Calculated properties

[LAK on r2SCAN geometries] amorphous In-Zn oxide (In:Zn = 1:2), O atom (bonded to 2 In and 1 Zn; 3.20 Å from the defect) at an O vacancy (charge 0; the missing O was bonded to 1 In and 3 Zn; nearest metals Zn at 1.7 Å, In at 2.4 Å, Zn at 2.4 Å, Zn at 2.7 Å and Zn at 3.0 Å) (remark: such values missed their lab check; a learned potential made the glass): nuclear quadrupole coupling constant C_Q of ¹⁷O = 4.54 MHz
[hybrid DFT (HSE06)] ordered Ga₀.₈₇₅Al₀.₁₂₅As (#216), substitutional Ir on the Ga site, an ordered alloy, on the 4a site with 4 As neighbours at a mean 2.46 Å (remark: spin-orbit coupling matters here, and is left out; less sure for a partly filled d or f shell; a charge may not be stable): (+2/+1) CTL above the VBM = 0.12 eV, (+2/+1) CTL below the CBM = 1.37 eV
[hybrid DFT (HSE06)] wurtzite AlN (P63mc), O on N's site next to O on N's site, charge -1, spin 1/2, about C1 symmetry, nucleus: Al with 3 N at 1.94 to 1.98 Å and 1 Al at 2.54 Å, 3.0 Å from the atom with the most spin (remark: this charge is never the stable one; the isotropic part lacks core polarization): ²⁷Al principal hyperfine constant Aii (smallest in magnitude) = -46.1 MHz, principal ²⁷Al hyperfine coupling of second-largest magnitude = -79.9 MHz, largest-magnitude principal component of A(²⁷Al) = -86.8 MHz
[RPBE//rev-vdW-DF2] decomposition of Ni(CO)₄* to Ni(CO)₃* + CO* on the (111) face of NiSi terminated by both nickel and silicon and carrying 7.8 Ni adatoms per square nanometer, 1.16 nm² cell (remark: the saddle is mainly another motion than the bond's breaking): ETS relative to the gas-phase reactant = -1.22 eV
[HSE06 on r2SCAN geometries] amorphous 4:1:1 indium-gallium-zinc oxide, O atom (bonded to 3 In and 1 Zn; 3.84 Å from the defect) at interstitial H (charge -1; as a hydroxyl; nearest metals In at 2.6 Å, In at 2.7 Å, In at 2.7 Å, In at 2.7 Å and In at 2.7 Å) (remark: such values missed their lab check; a learned potential made the glass; the structure isn't a minimum in HSE06; it may ionize in a larger cell; metals trap two of the electrons, and in HSE06 such forms are almost never as stable as charge +1): nuclear quadrupole coupling constant C_Q of ¹⁷O = 0.69 MHz
[r2SCAN+rVV10] interstitial W inside the layer in free-standing monolayer WSi2N4 (remark: the same atoms are lower as another defect; not checked against measurements): formation enthalpy of the neutral defect with respect to bcc W = 10.46 eV
[DD-RSH-CAM] ordered Ga₀.₂₅Al₀.₇₅P (#215), interstitial Mg, an ordered alloy (remark: a lower state may be missing; this method missed its lab check): (+2/0) CTL above the VBM = 1.93 eV, (+2/0) CTL below the CBM = 0.53 eV
[DLPNO-CCSD(T)/CBS//B3LYP-D4 plus ωB97M-V/SMD solvation] the aqueous cleavage of the Si-H bond of Si(SiH3)3-H (a cluster model of silicon) by HF, 2 further explicit waters, etchant at 1 mol/L, associative path (remark: this method missed its lab check; in ωB97M-V/SMD it lies below a neighboring minimum, so is no barrier from that side): Gibbs free energy of the first transition state (Si-F bond formation and 2 H transfers) relative to the separated reactants at 25 °C = 134.1 kJ mol⁻¹
[ωB97M-V/C-PCM//B3LYP-D4] aqueous Si-N acid hydrolysis of SiF₃-N(SiH₃)₂ (SiN cluster model) with H₃O⁺, 6 further explicit waters, etchant at 1 mol/L, associative path (remark: this method missed its lab check; probably too high, as the hydronium must stay beside the bond; ωB97M-V's Si-N barriers are far below those from measured etch rates): Gibbs free energy barrier at 25 °C (largest rise from the reactants or any preceding minimum) = 52.4 kJ mol⁻¹, log10 of the Eyring rate constant per bond (s⁻¹) at 25 °C and 1 M etchant = 3.6
[HSE06-D3(BJ)//r2SCAN+rVV10] non-crystalline HfO₂ bearing 6.7 surface OH groups per nm², reaction O-ZrCl3* + H2O → O-ZrCl2(OH)* + HCl (co-reactant's ligand exchange; following O-H* + ZrCl4 → O-ZrCl3* + HCl; the grafted Zr is bonded to one O and one OH of the surface), 1.19 nm² cell (remark: not checked against measurements; includes a rearrangement of the surface; one patch of a glass that a learned potential made): energy change on reactant adsorption (adsorbed minus separated) = -0.97 eV
[RPBE + Boltzmann transport] MoB (molybdenum monoboride) (#141) (remark: the same calculation in r2SCAN missed its lab check): ρa(295 K), phonon-limited = 13.2 μΩ-cm, phonon-limited electrical resistivity along c at 295 K = 17.8 μΩ-cm, average electrical resistivity over crystal directions at 295 K, phonon scattering only = 14.5 μΩ-cm
[PBEsol on HSE06 geometries] GaP (gallium monophosphide), complex of substitutional Cd on the Ga site and substitutional Cd on the Ga site, charge -1, spin 1/2, about C2v symmetry, nucleus: Ga with 4 P at 2.33 to 2.37 Å, 4.48 Å from the atom with the most spin, mean of 4 alike (remark: the isotropic part lacks core polarization): A_iso(⁶⁹Ga) = -13.5 MHz, dipolar hyperfine coupling T(⁶⁹Ga) (A∥ = A_iso + 2T) = -0.50 MHz
[rev-vdW-DF2] the reaction Mo(C6H6)2(NH3)* → Mo(C6H6)2* + NH3* on Mo/N-terminated β-Mo2N(001) (remark: this method missed its lab check; an adsorbate's ring lies on the surface, and has nearly left its metal; no saddle, as the path falls straight to the products; the top lies below the separated reactants or products): energy barrier of the proposed pathway from the adsorbed reactant = 0.76 eV
[RPBE//rev-vdW-DF2] SiH₄* dissociation into SiH₃* and H* on the Si-terminated (112) surface of tetragonal WSi₂ with 14.5 preadsorbed O atoms per nm², 1.24 nm² cell (remark: the layer has a lower arrangement that the search missed; the barrier may be too high, as the path starts above the reactants' lowest state; the surface itself rearranges; the layer rearranges into a higher form than its reference, and a lower one may exist; may include a further rebuilding of the surface): ETS relative to the gas-phase reactant = 2.64 eV
[ωB97M-V//ωB97X-D3(BJ)] reactant complex of the gas-phase ligand exchange Mo(CH2CHCH2)Cp(CO)2 + Al(C2H5)3 → Mo(C2H5)Cp(CO)2 + Al(CH2CHCH2)(C2H5)2, singlet (remark: not checked against measurements): relative enthalpy at 298 K (vs. separated reactants) = -36.0 kJ mol⁻¹
[r2SCAN on HSE06 geometries] monoclinic ZrO2 (P21/c), Si on Zr's site next to Ta on Zr's site, charge 0, spin 1/2, about C1 symmetry, nucleus: O with 1 Si at 1.66 Å and 2 Zr at 2.14 to 2.20 Å, 1.66 Å from the atom with the most spin (remark: this charge is never the stable one): quadrupolar coupling constant χ of oxygen-17 = -3.17 MHz, Voronoi spin population of the atom = 0.052 electrons
[HSE06 on r2SCAN geometries] amorphous In-Ga-Zn oxide (In:Ga:Zn = 2:3:1), O atom (bonded to 2 In and 2 Ga at 1.88 to 2.29 Å), defect-free, quenched sample 5 (remark: such values missed their lab check; a learned potential made the glass): nuclear quadrupole coupling constant C_Q of ¹⁷O = -2.84 MHz
[LAK on r2SCAN geometries] α-Ga₂O₃ (R-3c) doped with F on 1.04% of the O sites (6.5×10²⁰ cm⁻³), periodic array of neutral dopants, at the undoped r2SCAN lattice, no spin-orbit coupling (remark: the same calculation in HSE06 missed its lab check): optical mass m_opt of the unperturbed host bands filled to the same electron concentration = 0.377 m_0, bare plasma energy for the same number of electrons in the rigid bands of the undoped host = 1.54 eV
[RPBE on rescaled r2SCAN geometries] PtAl₂ (platinum dialuminide) (#225), interstitial F, under 1 bar each of HF and H2, if no compound forms (remark: not checked against measurements; the lowest interstitial has a host atom off its site, which may take a high barrier to reach; in the undisturbed crystal it would dissolve less, bind to vacancies more strongly and perhaps move faster): common logarithm of the equilibrium F-to-host atom ratio in solid solution at 100 °C = -14.3, common logarithm of the equilibrium F-to-host atom ratio in solid solution at 400 °C = -9.4, common logarithm of the equilibrium F-to-host atom ratio in solid solution at 800 °C = -7.1
[LAK on r2SCAN geometries] a-InGaZnO₄ cooled at a rate of 270 × 10¹² K/s, Zn atom (bonded to 4 O; 3.91 Å from the defect) at an O vacancy holding one H (charge -1; as H on metal; the missing O was bonded to 1 In, 1 Ga and 2 Zn; nearest metals Ga at 1.7 Å, Zn at 1.9 Å, In at 2.1 Å, Zn at 2.2 Å and Zn at 3.4 Å) (remark: such values missed their lab check; a learned potential made the glass; metals trap two of the electrons, and in HSE06 such forms are almost never as stable as charge +1; the sign means little, as η is near 1): QCC C_Q for Zn-67 = 24.8 MHz
[RPBE] a 2-atom Bi cluster on bare WC(0001), ending in W, lowest form found, unreacted with the surface (remark: the same calculation in r2SCAN+rVV10 missed its lab check): island binding energy per atom with respect to well-separated adatoms (> 0 if bound) = -0.04 eV, single-atom removal energy, referenced to an isolated adatom on the surface = -0.07 eV, per-atom atomization energy of the supported cluster, to free atoms and the bare surface = 3.45 eV
[DFT (PBEsol)] perovskite CaTiO3 with 1 Sc for Ti and 1 interstitial H in 8 formula units, lowest arrangement found, stress-free, space group P1, pseudocubic axes a ≤ b ≤ c (remark: not checked against measurements; includes local shifts around the defects): avg. Ti polar shift ∥ a = 0.015 Å, mean polar displacement Δ_Ti along b = 0.001 Å, site-averaged Ti polar displacement δc = 0.083 Å
[DFT (r2SCAN)] Al1 C1 Ti2 (#194), substitutional Sc on the Al site: q_Bader(Sc) = 0.84 e, local magnetic moment on Sc = 0.25 μ_B, relaxation volume = 5.5 Å^3, minimum Sc-Ti distance = 2.93 Å, minimum Sc-Al distance = 3.07 Å
[HISS] Si vacancy with 4 N in place of 4 C beside it near the interface of nitrided SiO2 on the polar faces of 4H-SiC, 3.2 Å into the 4H-SiC from interface 1, the Si face, (0001), of 4H-SiC against nitrided SiO2 (remark: one site in one model; the same calculation in HSE06 missed its lab check): +2/0 trap level above the valence band edge of 4H-SiC = 1.00 eV
[LC-ωPBE-D3(BJ)/SMD//B3LYP-D4] acid hydrolysis of the In–As bond in the InAs cluster model In(OH)₂(H₂O)-AsH₂ by aqueous H₃O⁺, no further explicit waters, etchant at 1 mol/L, hydrolysis (remark: this method missed its lab check; the metal has fewer neighbors than in many solids, so may react far more easily than its film; the metal may hold too few waters; with so few waters the barrier may be far off; ωB97M-V's barriers on metals are below measured ones): Gibbs free energy barrier at 25 °C (largest rise from the reactants or any preceding minimum) = 104.5 kJ mol⁻¹, log10 of the Eyring rate constant per bond (s⁻¹) at 25 °C and 1 M etchant = -5.5
[r2SCAN+rVV10] fluorinated wurtzite ZnO(101̄0) slab, 11.9 F per nm², In atom (in C2H6In; bonded to 2 C, and to O and F of the surface) of reacted InMe3 (split into C2H6In (on F and O) and CH3 (on Zn)), coverage 0.75 per nm² (remark: the surface is metastable, as it has a lower form; other products may be lower): d_min(In–C) = 2.13 Å, maximum In–C bond length = 2.15 Å, In(adsorbate)-O(surface) bond distance = 2.22 Å, In(adsorbate)-F(surface) bond distance = 2.32 Å, Δz above the uppermost heavy atom of the adsorbate-free surface = 0.5 Å
[RPBE] individual gold atom adsorbed on the (110) surface of tungsten under an equibiaxial compressive strain of 1.5% (remark: the same calculation in r2SCAN+rVV10 missed its lab check on metal adatoms): E_ads (vs. isolated atom, negative = bound) = -3.164 eV
[G0W0@ωB97X-D3(BJ)//ωB97X-D3(BJ)] gaseous [ZnCl2]2, name: zinc dichloride dimer (remark: not checked against measurements): binding energy of occupied level 8 counted down from the HOMO, degenerate levels counted once = 15.0 eV, binding energy of occupied level 9 counted down from the HOMO, degenerate levels counted once = 15.2 eV, binding energy of occupied level 10 counted down from the HOMO, degenerate levels counted once = 18.8 eV, binding energy of occupied level 11 counted down from the HOMO, degenerate levels counted once = 24.7 eV, binding energy of occupied level 12 counted down from the HOMO, degenerate levels counted once = 25.9 eV, binding energy of occupied level 13 counted down from the HOMO, degenerate levels counted once = 26.3 eV
[r2SCAN on r2SCAN+rVV10 geometries] TiN(111) with a complete NH monolayer at the would-be N positions, C atom (bonded to O and 2 C, and to Ti of the surface) of intact adsorbed hexafluoroacetylacetone (enol), coverage 1.08 per nm² (remark: an idealized termination; a bond of the surface opens): Bader effective charge of carbon in the ground state = 0.41 e, QTAIM charge of C in the presence of the core hole, including the hole's charge = -0.60 e, extra electrons in the adsorbate's Bader volumes with the core hole relative to the ground state (overestimate of charge transfer) = 0.51
[ωB97M-V/SMD//B3LYP-D4 with no outer waters] [Ce(O₂)(H₂O)₇]²⁺ in aqueous solution, distorted tricapped trigonal prismatic, singlet, ligand bound by 2 O; ligand, in any protonation state: peroxide: orbital energy of the HOMO = -9.273 eV, orbital energy of the possibly diffuse LUMO = -1.181 eV, solvation energy from a continuum solvent model = -1035.4 kJ mol⁻¹, dipole moment μ about the centre of mass = 20.14 D
[PBE0-D3(BJ) on r2SCAN+rVV10 geometries] ZnSnO₃ glass, reaction Sn-O + HF → Sn-F + H-O of one molecule with one Sn-O bond, at one 2.03 Å bond picked for a low product, with the attacked Sn bonded to 5 O, and the leaving O to 3 Sn at angles of 114° and 144° to the bond (remark: the same calculation in r2SCAN+rVV10 missed its lab check on reaction energies; a learned potential made the glass; other bonds change too; the search is unsure in glasses with a metal; the molecule splits at another bond first; the attacked bond doesn't fully break): net reaction energy E_rxn (reference: molecule in vacuum and empty glass matrix, negative values favorable) = -0.89 eV
[r2SCAN+rVV10] Pt(MeCp)Me3 adsorbed on θ-TaN(0001), with a full layer of NH in the places of the next N, coverage 1.12 per nm², intact (remark: an idealized termination): nearest nonbonded approach of adsorbate H to surface Ta = 3.23 Å